DFT results

formula  symmetry  system  method  remark  result
CdPt2Ca2  #71  r2SCAN structure, axes a < b < c  DFT-PBEsol  -  ρ₀λ product along a (constant mean free path approximation) 11.5 ×10⁻¹⁶ Ω m²; ρλ along the b axis at constant λ 14.0 ×10⁻¹⁶ Ω m²; ρ₀λ product along c (constant mean free path approximation) 21.0 ×10⁻¹⁶ Ω m²; ρλ product (constant mean free path, from the direction-averaged conductivity) 14.6 ×10⁻¹⁶ Ω m²
CF2 bound to hydroxylated bixbyite-phase In2O3(111), areal density of bridging OH 3.4/nm²  -  coverage 0.56 per nm², intact  r2SCAN+rVV10  electrons probably enter the slab's conduction band, so it's sensitive to the cell and method; a lower structure may have been missed; a bond of the surface opens  shortest adsorbate–surface C–O distance 1.33 Å; largest-magnitude change in C-F bond length on adsorption (signed) 0.072 Å
polar o-Hf0.5Zr0.5O2 with 6.25% of the cations replaced by Y and 1.56% of the O sites left vacant as compensation  -  stress-free, one quasi-random Hf15Zr15Y2O63 cell, lowest unconstrained path found for polarization reversal in 32 formula units  r2SCAN+rVV10  not checked against measurements  barrier height for polarization switching 40.9 meV per formula unit
amorphous In-Ga-Zn oxide (In:Ga:Zn = 1:3:6)  -  21 Ga atoms, defect-free, quenched sample 2  DFT-r2SCAN  such values missed their lab check; a learned potential made the glass  overall mean magnitude of the ⁷¹Ga NMR quadrupolar coupling C_Q 18.1 MHz; site-averaged magnitude of the ⁷¹Ga NMR quadrupolar coupling C_Q (16 sites with 4 O in the first coordination shell) 17.8 MHz; site-averaged magnitude of the ⁷¹Ga NMR quadrupolar coupling C_Q (5 sites with 5 O in the first coordination shell) 19.0 MHz
aqueous [Al(C3H7NO2)(OH)(H2O)4]²⁺  -  octahedral, singlet, ligand bound by 1 carboxyl O, protonated at amine N; ligand, in any protonation state: L-alaninate  B3LYP-D4/C-PCM with 12 explicit outer waters  -  d_av(Al–O_carboxyl) 1.886 Å; mean Al–O(hydroxo) distance 1.820 Å; mean aluminum–oxygen distance for inner-sphere water ligands 1.948 Å; number of solute–outer water hydrogen bonds with the solute as donor 9; number of H-bonds accepted from outer-shell waters 5
gas-phase ion-pair dissociation e⁻ + SbO2Br → SbOBr⁺ + O⁻ + e⁻  -  -  PBE0-D3(BJ)//ωB97X-D3(BJ)  not checked against measurements  E_th (thermochemical, 0 K) 10.41 eV
clean tungsten (110) surface  -  inhibitor layer of 1-octanethiol (bound by OctSH → C8H17S* + ½ H2), 1.48 nm² cell  r2SCAN+rVV10  this method missed its lab check on layers' densities and losses  ΔE per molecule added, θ = 0 → 0.7 nm⁻² -3.28 eV; ΔE per molecule added, θ = 0.7 → 1.3 nm⁻² -3.37 eV; ΔE per molecule added, θ = 1.3 → 2 nm⁻² -3.02 eV; ΔE per molecule added, θ = 2 → 2.7 nm⁻² -2.83 eV; ΔE per molecule added, θ = 2.7 → 3.4 nm⁻² -2.77 eV; ΔE per molecule added, θ = 3.4 → 4 nm⁻² -3.53 eV
acid hydrolysis of the Ge–N bond by aqueous H3O⁺ in the Ge(OH)3-NH2 cluster model of an oxidized germanium nitride surface  -  3 further explicit waters, etchant at 1 mol/L, associative path  PBE0-D3(BJ)/SMD//B3LYP-D4  this method missed its lab check  maximum Gibbs energy rise from the reactants or any minimum to a later transition state at 25 °C 41.3 kJ mol⁻¹; per-bond log10 TST rate (rate in s⁻¹) for 1 M etchant at T = 25 °C 5.6
gas-phase dissociation HfF4(thf) → HfF3(thf) + F  -  thf: tetrahydrofuran  PBE0-D3(BJ)//ωB97X-D3(BJ)  not checked against measurements  BDE(0 K) 6.84 eV
the reaction AlH2(Me-amd)* → AlH(Me-amd)* + H* on Al/Ni-terminated NiAl(110)  -  Me-amd: N,N'-dimethylacetamidinate  optB88-vdW//rev-vdW-DF2  the same calculation in rev-vdW-DF2 missed its lab check  activation barrier relative to the adsorbed reactant 0.06 eV; transition-state energy relative to the gas-phase reactant -1.99 eV
amorphous oxide of In and Ga in the atomic ratio 2:1  -  O atom (bonded to 4 In at 2.13 to 2.25 Å), defect-free, quenched sample 2  DFT-r2SCAN  such values missed their lab check; a learned potential made the glass  ¹⁷O NMR quadrupolar coupling parameter C_Q -2.37 MHz; electric-field-gradient (EFG) asymmetry η 0.79
free-standing Hf0.5Zr0.5O2 slab (parent phase: polar orthorhombic Pca21, orientation: (011), cation layers: 4)  -  polar axis c, Hf and Zr in alternate planes, with 3 H2O taken up on each face and 1 × (H⁺ taken off on the positive face and H⁺ added on the negative face) per 37 Å² cell  r2SCAN+rVV10  not checked against measurements  avg. H2O–cation bond length (H2O bound to 1 cation, negative polar face) 2.41 Å; average QTAIM charge of H2O with 1 cation neighbor at the surface with negative polarization charge 0.01 e
the gas-phase ion-pair formation e⁻ + Ga(OSiH3) → Ga⁺ + SiH3O⁻ + e⁻  -  -  PBE0-D3(BJ)//ωB97X-D3(BJ)  not checked against measurements  E_th (thermochemical, 0 K) 7.85 eV
bare RuAl (110) substrate  -  surface Ru atom (bonded to 6 Al and 4 Ru, and to F of the adsorbate; level with the adsorbate-free surface's top heavy atom; one of 2 alike) beside reacted SiF4 (split into F3Si (on Ru) and F (on Al and Ru)), coverage 1.00 per nm²  RPBE ΔSCF on r2SCAN+rVV10 geometries  its lab check passed, but had no case like this; its calibration, in a metal, may not carry over; other products may be lower  Ru 3d5/2 core-level binding energy relative to E_F (calibrated against one experimental peak) 278.56 eV
clean ruthenium (0001) surface  -  trimethylaluminium adsorbed on a full inhibitor layer of (dimethylamino)trimethylsilane (bound by SiMe3(NMe2) → SiC5H14N* + ½ H2; 1.9 per nm²), less one molecule per cell,, 1.57 nm² cell  transition-state theory on rev-vdW-DF2//r2SCAN+rVV10  not checked against measurements; with estimated vibrations  activation energy for molecular desorption from the Arrhenius equation at 250 °C 1.56 eV; log10 of the first-order rate constant for molecular desorption in s⁻¹ at 150 °C -0.2; log10 of the first-order rate constant for molecular desorption in s⁻¹ at 250 °C 3.4; log10 of the first-order rate constant for molecular desorption in s⁻¹ at 350 °C 5.8
CH3Cl(ads) → CH3(ads) + Cl(ads) on Si-terminated tetragonal MoSi2(112)  -  -  rev-vdW-DF2  -  d(C–Cl) at the transition state for the bond being cleaved 2.30 Å; transition-state imaginary-mode wavenumber with immobile slab atoms, sign dropped 332 cm-1; net Bader charge of the adsorbate at the transition state -0.35 e; zero-point vibrational energy correction to the forward reaction barrier -0.07 eV
amorphous phase of In-Ga-Zn-O with 2:3:1 cation stoichiometry  -  O atom (bonded to 1 In and 3 Ga at 1.94 to 2.20 Å), defect-free, quenched sample 2  DFT-r2SCAN  such values missed their lab check; a learned potential made the glass  ¹⁷O NMR quadrupolar coupling parameter C_Q 2.14 MHz; electric-field-gradient (EFG) asymmetry η 0.10
an isolated pair of neutral Li and K atoms  -  lowest electronic state found  scalar-relativistic r2SCAN  -  energy separation of the two lowest-lying electronic configurations found at an internuclear distance of 0.05 Å 0.09 eV; energy separation of the two lowest-lying electronic configurations found at an internuclear distance of 0.07 Å 0.19 eV; energy separation of the two lowest-lying electronic configurations found at an internuclear distance of 0.1 Å 0.46 eV; energy separation of the two lowest-lying electronic configurations found at an internuclear distance of 0.125 Å 0.07 eV; energy separation of the two lowest-lying electronic configurations found at an internuclear distance of 0.25 Å 0.96 eV; energy separation of the two lowest-lying electronic configurations found at an internuclear distance of 0.3 Å 0.55 eV
AlN(0001), with NH2 on three in four of the top Al atoms and NH3 on the rest  -  reaction AcOH → C2H3O2* + H* (AcOH = acetic acid), 1.00 nm² cell, gas at 10 Pa  transition-state theory on optB88-vdW//r2SCAN+rVV10  r2SCAN+rVV10 missed its lab check on sticking probabilities; the polar slab has an unscreened field; the product can fall back, so it assumes a further step that takes 1 s  log10 of the net rate per site in s⁻¹ at 150 °C, for this reaction in the absence of competing ones -3.8; log10 of the net rate per site in s⁻¹ at 250 °C, for this reaction in the absence of competing ones -5.5; log10 of the net rate per site in s⁻¹ at 350 °C, for this reaction in the absence of competing ones -6.7; log10 of the net rate per site in s⁻¹ at 450 °C, for this reaction in the absence of competing ones -7.6
amorphous SiO2 with 4.1 OH/nm²  -  reaction O-H* + Ru(acac)2(CO)2 → O-Ru(acac)(CO)2* + Hacac (Ru(acac)2(CO)2 = bis(acetylacetonato)dicarbonylruthenium) at a full inhibitor layer of (dimethylamino)trimethylsilane (bound by SiMe3(NMe2) + H* → SiC3H9* + C2H7N; 2.8 per nm²), less one molecule per cell,, 1.45 nm² cell, gas at 10 Pa  transition-state theory on rev-vdW-DF2//r2SCAN+rVV10  not checked against measurements; crowded by its periodic images; from a constrained structure, not a true saddle; one patch of a glass that a learned potential made; the slab has a lower form; the top may be a constrained point on the way into the layer; with estimated vibrations  Arrhenius activation energy E_a with the adsorbed state as initial state, T = 250 °C 1.60 eV; log k (base 10, k in s⁻¹) for the surface reaction from the adsorbed state at 250 °C -4.4
low-density amorphous InGaZnO4 (5.53 g/cm³)  -  O atom (bonded to 1 In, 1 Ga and 1 Zn; 2.65 Å from the defect) at interstitial H (charge -1; as a hydroxyl; nearest metals Zn at 2.4 Å, In at 2.5 Å, In at 2.5 Å, In at 2.6 Å and Ga at 2.9 Å)  DFT-r2SCAN  not checked against measurements; a learned potential made the glass; it may ionize in a larger cell; metals trap two of the electrons, and in HSE06 such forms are almost never as stable as charge +1; without the cell's charged background, about 0.2 eV higher per unit of positive charge; with the core hole its sign may differ  initial-state chemical shift of the O 1s binding energy from its mean in the defect-free film -0.55 eV; ΔE_B(O 1s, initial state) with respect to the same site in the defect-free cell -0.02 eV
zircon-type HfSiO4  -  V_Si, net spin 2 μB at charge 0 and 1 μB at charge -1  HISS  the same atoms are lower as another defect; such values missed their lab check  PL FWHM (0 K, electron capture, initial charge 0) 0.64 eV; spectral width of the emission at T = 0 K (h⁺ capture, initial q = -1) 0.58 eV
gas-phase dissociative ionization e⁻ + SiH2(OMe)2 → SiH(OMe)2⁺ + H + 2 e⁻  -  -  PBE0-D3(BJ)//ωB97X-D3(BJ)  not checked against measurements  E_th (thermochemical, 0 K) 10.26 eV
4H-SiC (P63mc) with Ge on 2.08% of the Si sites (1.0×10²¹ cm⁻³)  -  periodic array of neutral dopants, site beside 4 C (hexagonal), at the undoped r2SCAN lattice, site symmetry 3m  DFT-r2SCAN  not checked against measurements; another form is close in energy, and other methods may prefer it  average distance from Ge to its nearest neighbors 1.960 Å; min. NN distance of Ge 1.958 Å; maximum Ge–ligand bond length 1.966 Å; off-site displacement of the germanium atom 0.00 Å; average bond length of the replaced host atom before doping 1.888 Å; mean stress-free linear lattice strain 0.103 %
the reaction SiH3OC(CH3)(CHC(CH3)(O))* → SiH2OC(CH3)(CHC(CH3)(O))* + H* on Ir(111)  -  -  r2SCAN+rVV10//rev-vdW-DF2  the same calculation in rev-vdW-DF2 missed its lab check; a lower, chelated state may have been missed; the barrier may be far too high, as the path may not begin at the reactant's lowest pose; it probably has a faster way to split; no saddle was found on the path; further bonds break past the saddle  energy of the highest point on the proposed path relative to the adsorbed reactant 0.87 eV
Ag2LiGe  #225  -  DFT-r2SCAN  not checked against measurements  Li-s fraction of the projected DOS at the Fermi energy 2 %; PDOS_Li-p(E_F)/ΣPDOS(E_F) 2 %; Ag-s fraction of the projected DOS at the Fermi energy 10 %; PDOS_Ag-p(E_F)/ΣPDOS(E_F) 7 %; Ag-d fraction of the projected DOS at the Fermi energy 15 %; Ge-s fraction of the projected DOS at the Fermi energy 6 %
CHNH* fragmentation step giving CH* + NH* on an Ni(111) slab  -  -  RPBE//rev-vdW-DF2  not checked against measurements  reaction energy E_rxn, non-interacting separate adsorbates -0.42 eV
adsorbate-free InP(110)  -  etch step *InF + F2(g) → *InF-F + F (on 1 P) (F2 splitting its F-F bond; once the site has reacted with 1 F2), 1.47 nm² cell  rev-vdW-DF2//r2SCAN+rVV10  not checked against measurements  adsorption energy of the unreacted molecule (negative = exothermic) -0.22 eV; ΔE from the separated reactants to the product -5.71 eV
Nb3B2  #127  -  RPBE//rev-vdW-DF2  not checked against measurements  enthalpy of formation -0.66 eV per atom
Si(100)-(2×1), with one Cl on each dimer atom  -  Si atom (in SiH3; bonded to 3 H, and to Si of the surface) of reacted Si2H6 (split into ClH3Si (with Cl from the slab, with no bond to the surface) and SiH3 (on Si)), coverage 0.85 per nm²  r2SCAN ΔSCF on r2SCAN+rVV10 geometries  not checked against measurements; other products may be lower  ΔBE(Si 2p3/2) vs. Si bonded to 3 H and Si in Si2H6(g) -1.27 eV; initial-state contribution to the Si 2p3/2 core-level shift relative to Si bonded to 3 H and Si in gas-phase Si2H6 0.73 eV; Si 2p3/2 final-state shift vs. Si with 3 H and one Si as nearest neighbors in Si2H6 vapor -2.00 eV
tetragonal (P42/nmc) ZrO2 with uncompensated vacancies on 1.56% of the O sites  -  clamped to the polar phase's (001) plane at -2% biaxial strain, in its own lowest orientation, Zr32O63 cell  r2SCAN+rVV10  -  volume/cation 32.78 Å³; average in-plane normal stress, (σ_1 + σ_2)/2, tension positive -7.4 GPa
clean molybdenum (110) surface  -  reaction [C4H9O3P]H* + MoO2Cl2 → [C4H9O3P]MoO2Cl* + HCl at a full inhibitor layer of butylphosphonic acid (bound by BuPO3H2 → PC4H10O3* + ½ H2; 5.9 per nm²), less one molecule per cell,, 1.54 nm² cell, gas at 10 Pa  transition-state theory on optB88-vdW//r2SCAN+rVV10  not checked against measurements; from a constrained structure, not a true saddle; the adsorbed precursor is ionized, so this holds only at about one per cell; the reference layer relaxed to a lower form; with estimated vibrations  log10 of the net rate per site in s⁻¹ at 250 °C, for this reaction in the absence of competing ones -12.9; log10 of the net rate per site in s⁻¹ at 400 °C, for this reaction in the absence of competing ones -10.3; log10 of the net rate per site in s⁻¹ at 550 °C, for this reaction in the absence of competing ones -8.6